Task: estimate the r²SCAN result for a Ga atom (bonded to 5 O; 3.45 Å from the defect) at an O vacancy holding one H (charge -1; as H on metal; the missing O was bonded to 1 In and 2 Ga; nearest metals In at 1.8 Å, Ga at 2.0 Å, Ga at 2.2 Å, Ga at 3.3 Å and Ga at 3.5 Å) in amorphous indium gallium oxide with an atomic In:Ga ratio of 1:5 (remark: not checked against measurements; a learned potential made the glass; metals trap two of the electrons, and in HSE06 such forms are almost never as stable as charge +1; without the cell's charged background, about 0.2 eV higher per unit of positive charge; with the core hole its sign may differ).
Answer: initial-state Ga 1s binding-energy shift (relative to its element's mean in the defect-free film) 0.03 eV and initial-state Ga 1s binding-energy shift (relative to the same atom without the defect) -0.08 eV

Task: estimate the r²SCAN on HSE06 geometries result for Co at an interstitial site in elemental silicon (Si) (charge 0, spin 1/2, about D3d symmetry, nucleus: Si with 4 Si at 2.36 Å, 5.9 Å from the atom with the most spin, mean of 12 alike) (remark: not HSE06's ground state; the isotropic part lacks core polarization).
Answer: isotropic ²⁹Si hyperfine coupling a 5.97 MHz and axial ²⁹Si hyperfine coupling b (A∥ = a + 2b) 0.19 MHz

Q: What does HSE06 give for defect complex of Ge_Ga and H near the interface of amorphous HfO2 on amorphous InGaZnO4 (d_int = 2.9 Å (in a-InGaZnO4, from interface #1)) (remark: one site in one model; one charge is only metastable; the glass itself may hold the carrier; includes a wider rearrangement of the stack; this method missed its lab check)?
A: The transition level above valence band of amorphous InGaZnO4 (+2/+1) is 3.26 eV and the transition level above valence band of amorphous InGaZnO4 (+2/0) is 2.86 eV.

Q: What does r²SCAN give for antipolar orthorhombic (Pbca) HfO2 with Er on 6.25% of the cation sites and compensating vacancies on 1.56% of the O sites (clamped to the polar phase's (001) plane at -2% biaxial strain, in its own lowest orientation, one quasi-random Hf30Er2O63 cell) (remark: not checked against measurements)?
A: The energy relative to the polar Pca21 film is -39.5 meV per formula unit.

Task: estimate the HSE06+D3(BJ)//r²SCAN+rVV10 result for an adsorbed Sn2 cluster on an α-cristobalite SiO2(101) slab with areal densities of 2.4 nm⁻² for OSi(CH3)3 and 2.4 nm⁻² for OH (best structure from the search, no reaction with the substrate) (remark: the same calculation in r2SCAN+rVV10 missed its lab check; an atom lies within the surface; may include a change of the surface itself; includes the cost of raising sunken adatoms to the surface).
Answer: binding energy per atom against isolated adatoms (positive if bound) 0.85 eV and energy to detach one atom as an isolated adatom 1.71 eV

Task: estimate the r²SCAN+rVV10//rev-vdW-DF2 result for the dissociation of adsorbed (CH3)2NNH2 into CH3N(CH2)NH2* and H* on Rh(111) bearing 1.3 hexafluoroacetylacetonate per nm² (1.57 nm² cell, hfac: hexafluoroacetylacetonate) (remark: the same calculation in rev-vdW-DF2 missed its lab check on clean surfaces' barriers; any barrier to entering the layer is left out; the slab's lower magnetic state isn't used).
Answer: energy of the transition state relative to the gas-phase reactant -1.81 eV

Q: What does r²SCAN give for one excess Ag atom in amorphous Si-rich silicon nitride (SiN) hydrogenated to 13 at.% H (charge state q = +1, lowest-energy site per supercell, averaged over supercells) (remark: this method missed its lab check; the glass is a bond-switching model)?
A: The distance from Ag to its nearest atom is 1.90 Å.

Task: estimate the optB88-vdW//rev-vdW-DF2 result for *AlH(CH2CHCH2) → *Al(CH2CHCH2) + *H on NiAl(100) (Al-terminated) (remark: this method puts whole depositions too far uphill).
Answer: reaction energy (each species adsorbed separately) -0.11 eV

Q: What does RPBE ΔSCF on r²SCAN+rVV10 geometries give for a C atom (in C4H12NSi; bonded to N and 3 C) of the adsorbed product of the step SiH2(NHtBu)2 → SiH2(NHtBu)* + NHtBu* on bare, unpassivated (100) TiN (at a coverage of 0.86/nm²) (remark: not checked against measurements; the program warned about the relaxation's electronic state; the product may have lower forms; the hole is probably overscreened in this small cell)?
A: The core-level C 1s binding-energy shift (relative to C bonded to N and 3 C in gaseous SiH2(NHtBu)2, after adding the adsorbate-free surface's work function) is -1.10 eV.

Q: What does r²SCAN+rVV10 give for a 6-layer stack of MoS2 in AbA BcB CaC AbA BcB AbA stacking (sites lettered from the bottom, anions in capitals) (remark: not checked against measurements)?
A: The interlayer binding energy (per interface) is 22.18 meV/Å².

Task: estimate the optB88-vdW//rev-vdW-DF2 result for the reaction Rh(CH2CHCH2)(CO)2* → Rh(CO)2* + CH2CHCH2* on Si-terminated MnP-type RhSi(011) (axes b < a < c) precovered with 7.6 I per nm² (in-plane cell area 1.58 nm²) (remark: the same calculation in rev-vdW-DF2 missed its lab check on clean surfaces' barriers; the surface itself rearranges; the layer rearranges into a higher form than its reference, and a lower one may exist; only an estimate, as no saddle converged; it binds differently on the clean surface).
Answer: energy of the transition state less that on the clean surface, both relative to the gas 4.53 eV

Task: estimate the r²SCAN ΔSCF result for La on Hf's site next to Ti on Hf's site in HfSiO4 in I41/amd (charge -1, atom: O with 1 Si at 1.58 Å, 1 Hf at 1.98 Å and 1 Ti at 2.69 Å, 2.7 Å from the defect) (remark: such values missed their lab check).
Answer: core-level O 1s binding-energy shift (relative to the perfect crystal) -0.93 eV, initial-state part of the O 1s shift (relative to the perfect crystal) -0.91 eV and final-state (screening) part of the O 1s shift (relative to the perfect crystal) -0.02 eV

Q: What does ωB97M(2) with measured sublimation enthalpies give for the reaction Ru(chd)(CO)3(g) + 2 O2(g) → Ru(s) + C6H6(g) + 3 CO2(g) + H2O(g) (chd: 1,3-cyclohexadiene) (remark: the same calculation in ωB97M-V missed its lab check)?
A: The reaction enthalpy at 298 K is -9.17 eV.

Q: What does HSE06-D3(BJ) on r²SCAN+rVV10 geometries give for a bilayer of boron phosphide on WSSe (S-W-Se from the bottom) sliding from AbA Ba to AbA Cb stacking (atomic planes listed from the bottom, A/B/C for anions, layers strained to share one in-plane unit cell) (remark: not checked against measurements)?
A: The change in the electrostatic potential step (vacuum above minus below) is 93.5 mV and the switchable 2D polarization (half the magnitude of the change in the vertical dipole per area) is 0.414 pC/m.

Task: estimate the r²SCAN result for F-43m BP with [S_P] = 2.7×10²¹ cm⁻³ (6.25% of P sites) (neutral dopants in a periodic supercell, undoped r2SCAN lattice parameters, without SOC) (remark: the same calculation in HSE06 missed its lab check).
Answer: calculated change in the band gap on doping (between the host-like band edges) 0.012 eV

Q: What does HSE06 (relaxed in HSE06) give for oxygen interstitial (O_i) in amorphous In-Zn oxide with In:Zn = 1:1 (Fermi energy at EC, chemical potential set by ½O2) (remark: a learned potential made the glass; not checked against measurements, and a related check on crystals missed)?
A: The standard deviation over sites of the formation energy (charge 0) is 0.14 eV.

Q: What does HSE06 give for substitutional In on the As site near the In-terminated InAs(001) surface covered with HfO2 (5.0 Å into the InAs from interface 2, the lower cation-terminated (001) face of InAs against HfO2, at a site bonded to 4 In) (remark: one site in one model; one charge is only metastable; includes a wider rearrangement of the stack; its depth differs with its charge; this method missed its lab check; includes rebonding)?
A: The mass-weighted displacement ΔQ between the charge states (+4/+1) is 25.7 amu^½ Å.

Task: estimate the r²SCAN+rVV10//rev-vdW-DF2 result for the reaction Si3H8* → SiH3SiH2* + SiH3* on Si-terminated NbSi2(10-12) precovered with 5.2 I per nm² (1.53 nm² cell) (remark: the same calculation in rev-vdW-DF2 missed its lab check on clean surfaces' barriers; the layer rearranges into a higher form than its reference, and a lower one may exist; an adsorbed state may be short-lived; DFT didn't follow the whole path).
Answer: reverse activation barrier from the separately adsorbed products 1.98 eV

Q: What does r²SCAN+rVV10 give for the reaction SiH3* + H* → SiH2* + H2(g) (elimination from an adsorbed fragment; the group's H leaves with the other site's H) at neighbouring atoms of two dimers in one row (Ge-SiH3 and Ge-H) on Ge(001)-(2×1) with all other surface sites capped by H (A = 2.56 nm² per surface cell) (remark: not checked against measurements)?
A: The reaction energy (to the separated products) is 1.09 eV and the reaction energy (to the adsorbed products, before desorption) is 1.03 eV.

Task: estimate the r²SCAN with a full core hole result for an O atom (of a hydroxyl; neighbours Zn at 2.11 Å (which has 4 O), In at 2.17 Å (5 O), In at 2.34 Å (6 O); H at 0.980 Å; 0.98 Å from the defect) at interstitial H (charge +1; as a hydroxyl; nearest metals Zn at 2.4 Å, In at 2.5 Å, Zn at 2.7 Å, In at 2.8 Å and Ga at 2.8 Å) in amorphous In-Ga-Zn-O (In:Ga:Zn = 3:1:2) (1 eV broadening, energies calibrated against the measured ZnO peak) (remark: such values missed their lab check; a learned potential made the glass).
Answer: onset of the O K-edge absorption (where the cross-section reaches 0.25 Mb) 533.69 eV, centroid of the O K-edge absorption (over 528 to 548 eV) 538.77 eV, peak energy of the O K-edge absorption (1st of 2 peaks) 535.8 eV and peak energy of the O K-edge absorption (2nd of 2 peaks) 538.2 eV

Q: What does rev-vdW-DF2 + harmonic transition-state theory give for migration of the O atom deeper into tetragonal MoSi2 at its Si-terminated (112) surface (most weakly bound O adatom at a coverage of 9.7 atoms/nm² (8 per cell), the rest remaining adsorbed, from its most stable surface site to its most stable subsurface site within 2.15 Å of the surface) (remark: not checked against measurements; the layer reconstructs the surface, and other reconstructions may be lower; metastable, as a structure with another adatom moved lies lower)?
A: The log10 of the rate constant in s⁻¹ (200 °C) is -1.6, the log10 of the rate constant in s⁻¹ (300 °C) is 1.0 and the log10 of the rate constant in s⁻¹ (400 °C) is 2.8.

Q: What does HSE06 give for a Te substitutional on P complexed with a missing Ga atom in gallium(III) phosphide (GaP) (ground-state structure at each charge state q) (remark: not checked against measurements)?
A: The lowest principal value of the elastic dipole (positive if it expands the crystal) (charge -1, Fermi level at the valence band top) is -2.9 eV, the middle principal value of the elastic dipole (positive if it expands the crystal) (charge -1, Fermi level at the valence band top) is 1.0 eV and the highest principal value of the elastic dipole (positive if it expands the crystal) (charge -1, Fermi level at the valence band top) is 3.6 eV.

Q: What does ωB97M-V/SMD//B3LYP-D4 give for the intermediate for Si-O bond breaking in aqueous HF etching of SiO2 (cluster model Si(OH)3-OSi(OH)3) (no further explicit waters, etchant at 1 mol/L, associative path; at this point: adduct)?
A: The Si-O Wiberg bond order (bond to the leaving group) is 0.68, the intrinsic atomic orbital charge on the central Si is 1.96 e, the intrinsic atomic orbital charge on the leaving O is -1.03 e and the Si-F Wiberg bond order (new bond) is 0.54.

Q: What does RPBE give for a single F adatom on bare TaC(100) (remark: the same calculation in r2SCAN+rVV10 missed its lab check on barriers)?
A: The hopping diffusion barrier in the easiest direction is 1.181 eV.

Task: estimate the DD-RSH-CAM result for I on Te's site in 2H-MoTe2 in P63/mmc (remark: this method missed its lab check).
Answer: transition level above valence band (+1/0) 0.72 eV, transition level below conduction band (+1/0) 0.42 eV, transition level above valence band (0/-1) 0.99 eV and transition level below conduction band (0/-1) 0.15 eV

Q: What does rev-vdW-DF2 give for TiSi2(131) (C54 structure) with mixed Si/Ti termination and subsurface interstitial F (lattice labelled with a < b < c, θ = 1.4 F atoms nm⁻², preferred site 2.15–4.3 Å deep) (remark: metastable, as a structure with a displaced host atom lies lower)?
A: The largest displacement of a host atom is 0.90 Å and the strain energy of the host lattice is 1.84 eV.

Task: estimate the B3LYP-D4/C-PCM result for the first transition state in the aqueous cleavage of the Ti-O bond of Ti(OH)3-OTi(OH)3 (a cluster model of TiO2) by NH2OH (by its O) (3 further explicit waters, etchant at 1 mol/L, a path on which the metal first binds the new group; at this point: Ti-O forms and H transfer).
Answer: Ti-O distance (bond to the leaving group) 1.760 Å, magnitude of the imaginary frequency 518 cm-1, Ti-O distance (forming bond) 2.623 Å and angle between the forming bond and the bond to the leaving group 79 degrees

Q: What does r²SCAN ΔSCF on r²SCAN+rVV10 geometries give for a surface O atom (bonded to Ti, and to Ta of the adsorbate; accepting an H bond from O; 0.1 Å above the adsorbate-free surface's top heavy atom) beside the adsorbed product of the step O-H* + Ta(NMe2)5 → O-Ta(NMe2)4* + HNMe2 on hydroxylated anatase TiO2(001) surface (4.7 terminal OH/nm²) (at a coverage of 0.78/nm²) (remark: its lab check passed, but had no case like this; the real surface's full reconstruction is left out; the product may have lower forms)?
A: The core-level O 1s binding energy (from the vacuum level of the adsorbate-free surface, calibrated to one measured line) is 535.49 eV, the core-level O 1s binding-energy shift (relative to the substrate's own line) is -0.16 eV, the initial-state part of the O 1s shift (relative to the substrate's own line) is -0.38 eV and the final-state (screening) part of the O 1s shift (relative to the substrate's own line) is 0.22 eV.

Task: estimate the rev-vdW-DF2 result for an ordered monolayer of the alcohol C10H5F17O (R-OH → RO* + H*, R = 1H,1H,2H,2H-perfluorodecyl, H* on a surface anion) on adsorbate-free wurtzite-structure ZnO(10-10) (2.98 molecules/nm², 1 per cell) (remark: protons moved, so the layer isn't quite the equation's product).
Answer: number of gauche bonds in the tails 0 per cell, mean number of bonds to the surface 1 per molecule and bond length from the molecule's O to the surface's Zn 2.05 Å

Q: What does r²SCAN+rVV10//rev-vdW-DF2 give for the surface reaction Al(CH3)3F(ads) + WOF3(ads) → Al(CH3)2F(ads) + WO(CH3)F3(ads) on W(110) (remark: the same calculation in rev-vdW-DF2 missed its lab check; a pose with a barely broken bond is lower; a lower path, on which other bonds change too, may exist; further bonds break past the saddle)?
A: The activation barrier from the separately adsorbed reactants is 1.60 eV.

Task: estimate the r²SCAN+rVV10 result for the reaction Sb(CH3)3(g) → Sb(CH3)2* + CH3* (dissociative adsorption; Sb(CH3)2 goes to the Sb atom and CH3 to the Al atom) at two bonded surface atoms (bare Al and bare Sb) on clean (110) surface of AlSb (A = 1.61 nm² per surface cell).
Answer: Sb-Sb distance at the transition state (a bond that the reaction forms) 3.42 Å, C-Al distance at the transition state (a bond that the reaction forms) 2.04 Å, Sb-C distance at the transition state (a bond that the reaction breaks) 2.96 Å and lower bound on the transition state's imaginary frequency 127 cm-1

Task: estimate the GGA-PBEsol result for wurtzite AlN co-doped with In (8.33% of cation sites) and Lu (8.33% of cation sites) (zero stress, single Al40In4Lu4N48 SQS, lowest-energy unconstrained switching path found, 48 f.u. reversed) (remark: not checked against measurements).
Answer: switching barrier 83.4 meV per formula unit